Relaxed structures from a DFT study of a Ga vacancy near the interface of Si3N4 on the polar faces of Al0.25Ga0.75N

They can include metastable forms and reference structures, such as a clean host or a free molecule. Learned potentials proposed many of the starting structures, and made any amorphous part.

A periodic cell (Al40Ga109H42N292Si100, net moment 3 μB), relaxed in HSE06:
583
Lattice="11.0371 11.4701 0 -11.9201 11.4701 0 -0.3003 -0.2072 23.7841" pbc="T T T"
H -4.185 10.315 0.019
H 7.271 10.331 0.013
N 0.039 6.631 0.533
N -1.722 12.672 0.471
N 9.756 12.673 0.47
N -0.402 18.103 0.53
N -2.305 4.41 0.677
N -2.746 15.878 0.672
N 0.75 3.522 0.835
N 2.122 8.901 0.845
N -0.916 9.681 0.826
N -7.174 11.076 0.768
N 4.304 11.078 0.768
N -4.929 13.45 0.799
N 6.548 13.453 0.802
N -8.089 14.185 0.83
N 3.389 14.187 0.831
N 0.309 14.994 0.833
N -5.832 16.496 0.761
N 5.647 16.498 0.763
N 1.683 20.37 0.838
N -1.358 21.151 0.824
N -3.173 7.373 0.918
N -6.234 8.042 0.914
N 5.241 8.042 0.911
N -3.614 18.843 0.918
N 3.099 5.806 0.965
N -4.008 10.42 1.005
N 7.465 10.425 0.998
N -10.284 11.888 0.953
N 1.194 11.887 0.956
N 2.657 17.277 0.955
Ga -3.176 13.968 1.241
Ga 8.3 13.97 1.242
Ga -1.339 7.858 1.333
Al -2.227 10.97 1.317
Al 9.247 10.971 1.307
Ga -1.775 19.324 1.329
Al 0.405 1.678 1.355
Ga -0.527 4.872 1.393
Ga -3.646 5.575 1.441
Ga 1.787 7.051 1.374
Al 0.837 10.191 1.423
Ga -5.382 11.744 1.421
Ga 6.093 11.749 1.424
Ga -8.557 12.363 1.434
Ga 2.919 12.367 1.435
Al -0.037 13.152 1.356
Ga -6.233 14.66 1.395
Ga 5.243 14.664 1.397
Ga -0.968 16.344 1.396
Ga -4.086 17.04 1.433
Ga 1.345 18.521 1.381
Al 0.401 21.659 1.413
Ga 2.578 4.093 1.457
Al 4.764 6.268 1.453
Ga -4.491 8.631 1.544
Ga 6.985 8.635 1.532
Ga -7.579 9.328 1.494
Ga 3.899 9.332 1.494
Ga 2.135 15.569 1.459
Al 4.318 17.739 1.454
N -2.251 10.935 3.234
N 9.221 10.938 3.224
N -3.13 13.982 3.25
N 0.356 1.752 3.273
N -0.514 4.845 3.307
N -1.376 7.839 3.293
N 0.86 10.076 3.329
N -0.085 13.228 3.271
N 8.349 13.986 3.252
N -0.962 16.32 3.302
N -1.815 19.309 3.295
N 0.423 21.544 3.319
N 2.574 4.052 3.404
N -3.653 5.547 3.364
N 4.828 6.329 3.375
N 1.732 7.112 3.371
N 6.947 8.619 3.441
N -7.58 9.321 3.419
N 3.896 9.323 3.419
N -5.394 11.673 3.369
N 6.082 11.678 3.372
N -8.428 12.423 3.382
N 3.05 12.427 3.381
N -6.26 14.79 3.354
N 5.217 14.793 3.356
N 2.129 15.528 3.405
N -4.093 17.013 3.355
N 4.384 17.8 3.373
N 1.289 18.586 3.365
N -4.529 8.612 3.451
Ga -2.276 4.287 3.948
Al 3.041 5.828 3.917
Ga -0.933 9.646 3.93
Ga -10.234 11.91 3.916
Ga 1.242 11.919 3.915
Ga -1.822 12.711 3.939
Ga 9.654 12.709 3.939
Ga -4.921 13.481 3.925
Ga 6.553 13.487 3.925
Ga -2.713 15.754 3.945
Al 2.594 17.304 3.926
Ga -3.576 18.813 3.939
Ga -1.375 21.105 3.894
Ga 0.802 3.518 3.964
Ga -0.033 6.606 3.991
Ga -3.148 7.341 3.977
Al -6.263 8.077 4.013
Al 5.216 8.08 4.009
Al 2.137 8.853 3.995
Ga -4.025 10.434 3.968
Ga 7.451 10.437 3.961
Ga -7.134 11.141 4.034
Ga 4.34 11.146 4.034
Ga -8.017 14.222 3.985
Ga 3.457 14.229 3.989
Ga 0.354 14.998 3.97
Al -5.829 16.524 3.971
Al 5.645 16.528 3.974
Al 1.698 20.318 3.995
Ga -0.478 18.079 4.051
N 2.998 5.839 5.846
N -3.819 18.766 5.844
N -1.339 21.331 5.82
N -1.388 1.233 5.896
N 0.774 3.539 5.92
N -2.224 4.301 5.899
N -5.364 5.042 5.859
N -0.03 6.554 5.942
N -3.141 7.358 5.913
N -6.279 8.128 5.893
N 5.174 8.132 5.891
N 2.159 8.848 5.897
N -9.302 8.85 5.898
N -0.944 9.646 5.881
N -4.055 10.452 5.92
N 7.41 10.466 5.92
N -10.223 11.926 5.894
N 1.253 11.922 5.889
N -1.823 12.686 5.892
N -4.933 13.422 5.899
N 6.544 13.433 5.9
N -8.029 14.215 5.928
N 3.452 14.221 5.93
N 0.332 14.99 5.923
N -2.669 15.752 5.897
N -5.823 16.498 5.858
N 2.58 17.313 5.851
N -0.384 17.938 5.928
N -7.108 11.127 5.985
N 4.364 11.13 5.986
Ga -2.723 2.507 6.513
Ga 2.569 4.048 6.519
Al -0.494 4.798 6.523
Ga -3.603 5.558 6.497
Ga -6.698 6.318 6.515
Ga 4.772 6.315 6.512
Al 1.722 7.09 6.489
Ga -1.364 7.87 6.533
Ga -4.5 8.642 6.504
Ga 6.935 8.686 6.523
Al -7.577 9.359 6.523
Al 3.88 9.369 6.523
Ga 0.828 10.143 6.546
Ga -2.268 10.91 6.542
Al -5.37 11.678 6.53
Al 6.094 11.695 6.532
Ga -3.155 13.956 6.51
Ga -6.256 14.715 6.531
Ga 5.222 14.733 6.531
Ga 2.119 15.528 6.514
Al -0.933 16.282 6.516
Ga -4.045 16.97 6.508
Al 1.266 18.556 6.485
Ga 0.386 1.732 6.557
Ga -10.608 10.128 6.569
Ga 9.172 10.937 6.571
Ga -8.463 12.43 6.563
Ga 3.005 12.438 6.562
Ga -0.056 13.199 6.555
N -0.486 4.788 8.419
N -3.649 5.553 8.434
N 1.727 7.092 8.38
N -4.53 8.625 8.449
N -7.552 9.328 8.415
N 3.917 9.33 8.413
N -5.381 11.684 8.435
N 6.094 11.688 8.437
N -0.929 16.245 8.42
N -4.095 17.011 8.434
N 1.303 18.568 8.382
N 0.417 1.698 8.529
N -2.724 2.505 8.455
N 2.612 4.005 8.481
N -6.644 6.314 8.477
N 4.827 6.314 8.473
N -1.372 7.907 8.475
N 6.932 8.638 8.454
N -10.624 10.192 8.53
N 0.844 10.187 8.52
N -2.267 10.91 8.495
N 9.204 10.923 8.508
N -8.493 12.47 8.526
N 2.98 12.47 8.525
N -0.025 13.162 8.528
N -3.163 13.967 8.454
N -6.289 14.749 8.49
N 5.189 14.755 8.491
N 2.17 15.477 8.48
N -1.82 19.39 8.687
Ga -2.279 4.313 9.03
Ga -0.038 6.6 9.025
Ga -3.164 7.358 9.017
Al -6.252 8.088 9.029
Al 5.209 8.089 9.032
Ga -2.714 15.773 9.03
Ga -0.453 18.05 8.98
Ga -3.646 18.82 8.991
Ga -1.393 1.249 9.115
Ga 0.845 3.515 9.131
Al -5.369 5.033 9.052
Ga 3.02 5.812 9.089
Ga -9.317 8.851 9.117
Ga 2.15 8.855 9.11
Ga -4.051 10.406 9.085
Ga 7.422 10.416 9.102
Ga -7.164 11.131 9.065
Ga 4.307 11.135 9.065
Ga -1.831 12.701 9.108
Ga -4.938 13.465 9.091
Ga 6.536 13.472 9.093
Al -8.021 14.226 9.103
Al 3.454 14.229 9.1
Ga 0.404 14.978 9.125
Al -5.819 16.496 9.051
Ga 2.588 17.281 9.087
Ga -0.92 9.69 9.191
Al -10.195 11.929 9.17
Al 1.275 11.92 9.166
Ga -1.347 21.215 9.22
N -5.349 4.999 10.946
N -0.017 6.639 10.949
N -3.135 7.379 10.925
N -6.266 8.084 10.918
N 5.209 8.084 10.917
N -5.793 16.469 10.943
N -0.455 18.109 10.931
N -3.581 18.851 10.91
N -2.282 4.313 10.954
N 2.965 5.84 11.037
N -4.047 10.409 11.049
N -7.211 11.046 11.005
N 4.266 11.045 11.005
N -8.016 14.235 11.003
N 3.461 14.234 11.001
N -2.725 15.78 10.952
N 2.526 17.31 11.036
N -1.411 1.298 11.057
N 0.821 3.496 11.128
N -9.299 8.808 11.082
N 2.177 8.804 11.077
N 7.431 10.413 11.059
N -10.23 11.924 11.092
N 1.246 11.918 11.089
N -1.852 12.762 11.052
N -4.882 13.449 11.062
N 6.596 13.451 11.063
N 0.38 14.964 11.126
N -0.922 9.752 11.21
N -1.36 21.239 11.231
Ga -0.51 4.864 11.527
Ga -0.949 16.335 11.515
Al 0.355 1.709 11.648
Al -2.694 2.581 11.58
Ga -3.617 5.619 11.583
Ga -6.695 6.27 11.557
Ga 4.782 6.269 11.558
Ga -1.381 7.897 11.604
Ga -4.495 8.594 11.565
Ga 6.981 8.595 11.563
Al -7.55 9.264 11.603
Al 3.924 9.264 11.602
Ga -5.453 11.636 11.593
Ga 6.02 11.64 11.597
Al -0.088 13.177 11.645
Al -3.133 14.046 11.576
Ga -6.25 14.697 11.63
Ga 5.226 14.699 11.629
Ga -4.057 17.085 11.576
Ga -1.818 19.369 11.589
Al 1.668 7.07 11.676
Ga -8.441 12.437 11.705
Ga 3.032 12.436 11.704
Al 1.228 18.541 11.669
Ga 2.605 4.057 11.782
Ga -2.347 11.025 11.754
Ga 9.129 11.035 11.772
Ga 2.162 15.527 11.78
Ga -10.529 10.121 11.877
Ga 0.941 10.116 11.866
H 0.238 1.507 13.227
H -0.204 12.974 13.223
H -8.21 12.592 13.288
H 3.267 12.591 13.287
N -2.538 2.946 13.385
N 6.975 8.271 13.447
N -5.824 11.495 13.426
N 5.654 11.498 13.429
N -2.977 14.413 13.381
N -1.123 16.668 13.445
N -0.683 5.198 13.454
N -3.402 5.767 13.497
N -6.469 6.102 13.455
N 5.009 6.101 13.455
N 1.387 7.155 13.548
N -1.492 7.811 13.496
N -4.503 8.275 13.452
N -3.843 17.236 13.489
N 0.944 18.628 13.542
N -1.935 19.279 13.484
N -7.424 8.686 13.555
N 4.053 8.686 13.554
N 2.948 4.279 13.659
N -6.349 14.608 13.733
N 5.128 14.609 13.734
N 2.507 15.75 13.657
N -9.905 9.833 13.818
N 1.57 9.831 13.815
N -2.901 11.474 13.808
N 8.578 11.477 13.812
H -0.019 4.533 13.878
Si -2.326 4.566 13.931
H -7.219 9.617 13.948
H 4.259 9.617 13.946
H -5.379 14.863 13.947
H 6.099 14.864 13.947
Si -2.766 16.034 13.922
H -0.458 16.004 13.867
Si -3.088 7.409 14.008
Si -5.993 7.612 14.042
Si 5.484 7.611 14.04
Si -3.528 18.877 14.002
Si -0.219 6.839 14.115
Si -0.662 18.309 14.108
Si -7.372 16.121 14.216
Si 4.106 16.123 14.216
H 0.451 2.65 14.308
Si 2.378 8.346 14.314
H 0.01 14.119 14.303
Si 1.937 19.815 14.312
H -2.162 10.982 14.36
H 9.317 10.986 14.366
Si -4.523 11.195 14.489
Si 6.954 11.199 14.492
Si -6.309 12.824 14.456
Si 5.167 12.827 14.458
Si -3.078 13.196 14.567
Si 8.4 13.201 14.571
N 0.555 3.391 15.01
N 0.113 14.861 15.005
Si 2.173 3.908 15.126
Si -10.581 10.606 15.112
Si 0.897 10.606 15.111
Si 1.731 15.378 15.123
N -4.656 12.861 15.151
N 6.821 12.863 15.154
N -10.392 12.278 15.38
N 1.086 12.277 15.38
N -0.805 10.655 15.531
N -1.247 22.126 15.53
N -2.274 4.318 15.598
N -2.714 15.789 15.59
N -3.02 7.855 15.714
N -8.551 14.218 15.707
N 2.927 14.217 15.706
N -3.461 19.326 15.708
N -1.377 1.841 15.768
N -5.794 7.657 15.753
N 5.684 7.658 15.751
N -4.894 10.182 15.788
N 6.585 10.183 15.787
N -7.26 11.949 15.77
N 4.218 11.949 15.771
N -1.818 13.311 15.765
N -0.391 6.79 15.867
N -7.223 16.31 15.948
N 4.254 16.311 15.947
N -0.834 18.261 15.861
Si -0.861 3.462 16.027
N -8.675 8.048 16.004
N 2.804 8.049 16.005
Si -1.303 14.932 16.021
Si -0.095 0.812 16.136
Si -0.538 12.281 16.136
Si -8.895 12.657 16.143
Si 2.582 12.656 16.144
H -2.439 5.107 16.206
H -2.879 16.578 16.198
N 1.942 5.257 16.253
Si -4.449 8.592 16.29
Si 7.031 8.593 16.288
N 1.499 16.727 16.251
Si -1.677 7.584 16.749
Si -7.111 7.934 16.745
Si 4.369 7.935 16.745
N -10.199 10.023 16.748
N 1.281 10.024 16.748
Si -2.119 19.054 16.744
Si -6.212 10.871 16.777
Si 5.266 10.871 16.777
Si -7.39 14.821 16.843
Si 4.087 14.821 16.842
H -5.509 13.532 16.926
H 5.969 13.534 16.927
Si 0.487 5.754 17.006
Si 0.044 17.224 17.002
Si 3.435 5.4 17.056
Si 2.991 16.871 17.055
Si -0.812 21.672 17.149
Si -0.369 10.202 17.15
Si -8.974 9.164 17.445
Si 2.506 9.164 17.445
N -7.242 9.581 17.374
N 4.238 9.581 17.375
N -0.413 4.218 17.468
N -0.857 15.688 17.464
N -6.235 13.836 17.58
N 5.243 13.837 17.58
H -4.67 6.055 17.697
H -5.113 17.525 17.694
N -1.183 8.917 17.788
N -9.332 12.834 17.787
N 2.145 12.834 17.787
N -1.627 20.388 17.785
N -0.147 0.317 17.859
N -2.079 6.434 17.944
N -0.588 11.787 17.859
N -2.522 17.904 17.939
N 4.049 6.709 17.951
N -4.402 8.774 18.005
N 7.077 8.774 18.003
N -5.081 11.596 18.032
N 6.397 11.597 18.032
N 3.605 18.179 17.95
N 3.492 4.013 18.061
N 3.049 15.483 18.059
H -9.892 12.098 18.189
H 1.583 12.1 18.188
N 0.6 6.751 18.439
N 0.158 18.221 18.435
H -3.177 13.617 18.524
H 8.3 13.619 18.529
Si -3.992 17.468 18.647
Si -3.55 5.998 18.651
Si -4.115 10.366 18.73
Si 7.363 10.367 18.729
Si -9.248 14.207 18.797
Si 2.23 14.207 18.796
Si -1.418 3.896 18.907
Si -1.86 15.365 18.903
N -1.829 2.214 18.977
Si -6.02 12.756 19.009
Si 5.457 12.758 19.01
N -2.271 13.684 18.976
N -3.125 4.435 19.201
Si -0.913 6.518 19.228
N -9.373 8.849 19.182
N 2.107 8.849 19.183
N -3.567 15.905 19.197
Si -1.355 17.988 19.224
Si -1.116 0.689 19.275
Si -1.558 12.159 19.275
N -2.506 10.677 19.351
N 8.973 10.678 19.35
Si -1.374 9.302 19.487
Si -1.817 20.772 19.485
Si -4.981 8.13 19.568
Si 6.498 8.13 19.566
Si 4.27 6.284 19.67
Si 3.827 17.754 19.67
N 1.301 3.036 19.826
Si 1.6 7.27 19.786
N -6.942 11.41 19.809
N 4.536 11.411 19.81
N 0.858 14.506 19.825
Si 1.157 18.739 19.784
N -0.548 4.984 19.933
N -0.99 16.454 19.928
N -8.105 13.768 19.977
N 3.374 13.769 19.976
N -6.5 16.381 20.027
N 4.978 16.381 20.027
N 2.56 5.866 20.125
N -3.984 6.866 20.1
N -6.587 7.931 20.118
N 4.892 7.931 20.118
N 2.117 17.336 20.123
N -4.426 18.335 20.097
N -1.585 7.779 20.17
N -4.842 9.758 20.169
N 6.637 9.758 20.168
N -5.525 13.96 20.223
N 5.954 13.96 20.225
N -2.028 19.249 20.166
Si -4.376 4.06 20.295
Si -4.818 15.531 20.293
N -0.028 9.894 20.436
Si -9.763 10.067 20.42
Si 1.716 10.068 20.421
N -9.784 11.793 20.357
N 1.695 11.794 20.357
N -0.471 21.364 20.433
Si 1.125 4.663 20.468
Si 0.681 16.133 20.467
Si -6.697 9.745 20.65
Si 4.781 9.746 20.65
Si -7.027 14.842 20.611
Si 4.451 14.843 20.612
Si -8.151 12.205 20.653
Si 3.328 12.207 20.653
Si 1.127 1.604 20.905
Si 0.685 13.074 20.905
N -0.491 0.939 20.997
H -0.386 10.706 20.951
N -0.933 12.408 20.996
H -0.828 22.176 20.95
Si -2.79 7.377 21.319
H 0.146 8.224 21.348
Si -3.231 18.846 21.317
H -0.296 19.694 21.344
N 0.693 7.365 21.398
N 0.25 18.835 21.395
N -8.34 9.893 21.515
N 3.139 9.893 21.516
Si -4.219 10.094 21.767
Si 7.261 10.093 21.766
N -4.134 4.327 22.033
N -3.547 11.747 22.019
N 7.933 11.747 22.018
N -4.576 15.797 22.031
N 0.772 4.83 22.182
N -1.936 6.032 22.212
N -3.283 8.744 22.175
N 8.196 8.742 22.174
N 0.328 16.301 22.18
N -2.378 17.501 22.209
N -5.95 10.152 22.252
N 5.529 10.153 22.252
H -4.353 12.297 22.335
H 7.126 12.297 22.33
N -7.855 12.412 22.33
N 3.623 12.414 22.33
N -7.415 15.114 22.266
N 4.064 15.116 22.267
Si -1.668 1.256 22.375
N 1.665 2.299 22.394
N -1.372 3.036 22.381
H -6.018 6.141 22.392
H 5.455 6.139 22.391
Si -2.11 12.725 22.376
N 1.224 13.77 22.393
N -1.813 14.505 22.379
Si -0.17 6.24 22.492
Si -0.612 17.711 22.491
Si -2.523 4.407 22.688
Si -2.964 15.876 22.685
Si -7.429 10.83 22.803
Si 4.049 10.832 22.803
Si -6.161 16.22 22.79
Si 5.318 16.222 22.793
Si 0.366 3.35 22.895
Si -8.501 13.883 22.893
Si 2.977 13.886 22.895
Si -0.075 14.821 22.895
H 1.889 8.682 23.61
H -1.263 9.457 23.588
H 1.455 20.145 23.603
H -1.707 20.922 23.586
H -3.527 7.33 23.693
H -6.505 7.886 23.679
H 4.965 7.883 23.675
H -3.963 18.799 23.692
